DFT results

## Al$_{2}$LiIO$_{6}$ (No. 146)
DFT-r2SCAN results
formation energy: -2.10 eV/atom

## AuPd4 (R-3m)
DFT-HSE06 results
formation energy: -0.03 eV/atom

## Ti4CN3 (Cmmm)
DFT-r2SCAN results
formation energy: -1.77 eV/atom

## CuAu$_{6}$Fe$_{2}$ (No. 12)
DFT-PBEsol results
formation energy: 0.10 eV/atom

## Mg2SnO4 (P-3m1)
SCAN results
remark: doubtful: it includes the strain energy of another functional's geometry
formation energy: -2.34 eV/atom

## ZnCd$_{2}$MgTe$_{4}$ (No. 25)
DFT-r2SCAN results
formation energy: -0.68 eV/atom

## Sn$_{2}$BaTe$_{3}$ (No. 164)
vdW-DF-cx results
remark: doubtful: it includes the strain energy of another functional's geometry
formation energy: -0.83 eV/atom

## LiIn2GaI4 (P2/m)
DFT-r2SCAN results
formation energy: -0.77 eV/atom

## AlAgYLa (No. 99)
SCAN results
remark: doubtful: it includes the strain energy of another functional's geometry
formation energy: -0.40 eV/atom

## BaZn2O3 (Immm)
DFT-PBEsol results
formation energy: -1.90 eV/atom

## Rb2InAsBr6 (R-3)
DFT-PBEsol results
formation energy: -1.17 eV/atom

## Al$_{2}$NiCo$_{3}$ (No. 8)
PET-OMat-S (machine-learned potential) results
formation energy: -0.24 eV/atom

## SnAg$_{2}$Ba$_{2}$Se$_{4}$S (No. 8)
DFT-r2SCAN results
remark: doubtful: it includes the strain energy of another functional's geometry
formation energy: -1.12 eV/atom

## ZrSc$_{2}$Ca$_{3}$O$_{9}$ (No. 164)
vdW-DF-cx results
remark: doubtful: it includes the strain energy of another functional's geometry
formation energy: -3.14 eV/atom

## CdZnRh$_{4}$Mg$_{6}$Si$_{4}$ (No. 8)
DFT-PBEsol results
formation energy: -0.54 eV/atom

## AlCr$_{2}$VB$_{4}$ (No. 47)
MS1 results
formation energy: -0.46 eV/atom

## LaIrSbO6 (P-31c)
DFT-r2SCAN results
formation energy: -2.02 eV/atom

## Na$_{6}$H$_{2}$ClF$_{3}$ (No. 8)
DFT-r2SCAN results
formation energy: -1.87 eV/atom

## MnYC (No. 131)
DFT-PBEsol results
remark: not the ground state
formation energy: -0.17 eV/atom

## GaNiAgTi (No. 216)
DFT-r2SCAN results
formation energy: -0.21 eV/atom

## Sb$_{2}$SSe$_{2}$ (No. 160)
r2SCAN-L results
remark: doubtful: it includes the strain energy of another functional's geometry
formation energy: -0.23 eV/atom

## WZr$_{4}$Ge$_{3}$ (No. 140)
PET-OMat-S (machine-learned potential) results
formation energy: -0.67 eV/atom

## AuRu$_{2}$Co (No. 123)
WC results
remark: doubtful: it includes the strain energy of another functional's geometry
formation energy: 0.34 eV/atom

## VMo$_{2}$HfN$_{4}$ (No. 8)
DFT-r2SCAN results
formation energy: -0.89 eV/atom

## Sr2YScAu4Zn4 (C2/m)
DFT-HSE06 results
formation energy: -0.61 eV/atom

## TeAsCl (P3m1)
PET-MAD-S 1.6+D3(BJ) (machine-learned potential) results
formation energy: -0.40 eV/atom

## C$_{2}$H$_{6}$Br$_{5}$SeTa (No. 36)
PET-MAD-S 1.6+D3(BJ) (machine-learned potential) results
formation energy: -0.60 eV/atom

## In$_{2}$Au$_{2}$Mg$_{2}$Sr (No. 166)
optB88-vdW results
remark: doubtful: it includes the strain energy of another functional's geometry
formation energy: -0.47 eV/atom

## MoPbBa$_{2}$O$_{6}$ (No. 87)
DFT-PBEsol results
formation energy: -2.34 eV/atom

## LaNbO4 (I41/a)
MACE-MPA-0 (machine-learned potential) results
formation energy: -3.28 eV/atom

## Sn$_{3}$Ge$_{2}$Si$_{7}$ (No. 8)
DFT-r2SCAN results
formation energy: 0.11 eV/atom

## CrTi$_{5}$ (No. 65)
LAK results
remark: doubtful: it includes the strain energy of another functional's geometry
formation energy: 0.15 eV/atom